First-principles data

| Formula | Symmetry | Case | Functional | Remark | Net spin on the atom (in its Voronoi cell) [electrons] |
|---|---|---|---|---|---|
| diamond cubic Si | Fd-3m | Ag on Si's site, charge 0, spin 1/2, about Cs symmetry, nucleus: Si with 4 Si at 2.35 to 2.37 Å, 2.35 Å from the atom with the most spin, mean of 2 alike | DD-PBE0 on HSE06 geometries | not the lowest state that a search found; not HSE06's ground state; may be spin-contaminated; sensitive to the k-mesh | -0.013 |